## Sr₂Pd₆As₅ (I4/mmm)
r2SCAN results
ρ: 7.93 g cm⁻³
energy relative to competing phases: 33 meV/atom
E_coh: 3.98 eV/atom
D(EF): 0.48 per eV per atom

## copper tetraborate (Cmcm)
r2SCAN+U results
ρ: 4.07 g cm⁻³
energy relative to competing phases: 22 meV/atom

## Zr5N2 (C2/m)
r2SCAN results
ρ: 6.63 g cm⁻³
energy relative to competing phases: 31 meV/atom
E_coh: 6.58 eV/atom
D(EF): 0.75 per eV per atom

## CdGaSbTe (Pmn2₁)
r2SCAN+rVV10 results
ρ: 5.72 g cm⁻³
energy relative to competing phases: 30 meV/atom
E_coh: 2.75 eV/atom

## Cd3Nb6O11 (P-3m1)
r2SCAN+rVV10 results
ρ: 6.92 g cm⁻³
energy relative to competing phases: 160 meV/atom
E_coh: 6.00 eV/atom

## tin(IV) selenite (P2₁/c)
r2SCAN results
ρ: 4.11 g cm⁻³
energy relative to competing phases: -48 meV/atom
E_coh: 3.96 eV/atom
measured: density 4.68 g/cm³ (β, monoclinic, single crystal, calculated from X-ray cell)

## hafnium phosphide (Fm3̄m)
r2SCAN results
ρ: 9.76 g cm⁻³
energy relative to competing phases: 76 meV/atom
E_coh: 6.23 eV/atom
D(EF): 0.40 per eV per atom
measured: HfP (hexagonal, P63/mmc): density 9.78 g/cm³ (theoretical density)

## CsLiZnSe₂ (I4̄m2)
r2SCAN results
ρ: 4.63 g cm⁻³
energy relative to competing phases: -40 meV/atom

## GaAsO4 (C2221)
r2SCAN results
ρ: 3.90 g cm⁻³
energy relative to competing phases: 13 meV/atom
E_coh: 4.48 eV/atom
measured: GaAsO4 (hexagonal, P3121): density 4.2 g/cm³

## Cs2NaBiCl6 (Fm-3m)
r2SCAN+rVV10 results
ρ: 3.78 g cm⁻³
energy relative to competing phases: -10 meV/atom
E_coh: 3.25 eV/atom

## gold monoiodide (P4₂/ncm)
r2SCAN+rVV10 results
ρ: 8.43 g cm⁻³
energy relative to competing phases: 4 meV/atom
E_coh: 2.66 eV/atom
measured: density 8.25 g/cm³ (tetragonal), cohesive energy 117.4 kcal/mol (298 K)

## gallium(II) sulfide (R3̄m)
r2SCAN+rVV10 results
ρ: 3.91 g cm⁻³
energy relative to competing phases: 6 meV/atom
E_coh: 3.82 eV/atom
measured: GaS (P63/mmc): density 3.8 g/cm³

## Cd4ZnS5 (Cmc21)
r2SCAN results
ρ: 4.66 g cm⁻³
energy relative to competing phases: 5 meV/atom
E_coh: 2.89 eV/atom

## Ti₅GaSb₃ (P6₃/mcm)
r2SCAN results
ρ: 6.98 g cm⁻³
energy relative to competing phases: -36 meV/atom
E_coh: 4.39 eV/atom
D(EF): 0.53 per eV per atom

## Cu₂ZnGeTe₂S₂ (Fmm2)
r2SCAN+rVV10 results
ρ: 5.44 g cm⁻³
energy relative to competing phases: 85 meV/atom
E_coh: 3.47 eV/atom

## RbNiAsO₄ (R3̄)
r2SCAN+U results
ρ: 4.35 g cm⁻³
energy relative to competing phases: -41 meV/atom

## Sr₂Ga₂O₅ (Pbam)
r2SCAN results
ρ: 5.70 g cm⁻³
energy relative to competing phases: 62 meV/atom
E_coh: 5.11 eV/atom

## SmTh₃Sn₁₂ (P4/mmm)
r2SCAN results
ρ: 8.86 g cm⁻³
energy relative to competing phases: 29 meV/atom
D(EF): 0.60 per eV per atom

## InGaSe₃ (P6₁)
r2SCAN results
ρ: 5.12 g cm⁻³
energy relative to competing phases: -12 meV/atom
E_coh: 3.27 eV/atom

## BaMg₃GeN₄ (Cm)
r2SCAN results
ρ: 4.58 g cm⁻³
energy relative to competing phases: 17 meV/atom
E_coh: 4.16 eV/atom

## aluminum arsenide
r2SCAN results
ρ: 3.70 g cm⁻³
energy relative to competing phases: -626 meV/atom
E_coh: 3.86 eV/atom
measured: density 3.76 g/cm³ (cubic, 300 K), cohesive energy 172.35 kcal/mol, or 3.7369 eV per atom (sphalerite, heat of atomization from formation and evaporation heats)

## GdPdBi (F4̄3m)
r2SCAN results
ρ: 10.31 g cm⁻³
energy relative to competing phases: -138 meV/atom
E_coh: 4.49 eV/atom

## Cs₂NaSbBr₆ (Fm3̄m)
r2SCAN+rVV10 results
ρ: 4.16 g cm⁻³
energy relative to competing phases: 15 meV/atom
E_coh: 2.93 eV/atom

## Ge₃Te₄ (C2/m)
r2SCAN results
ρ: 5.36 g cm⁻³
energy relative to competing phases: 39 meV/atom
E_coh: 2.98 eV/atom
D(EF): 0.17 per eV per atom